Calculations on a film of Li on BP(110) with r²SCAN yield an interface energy per unit area of -0.64 J/m².

Calculations on a film of NbSn2 on O-terminated diamond(001) with r²SCAN yield an interface energy per unit area of -1.95 J/m².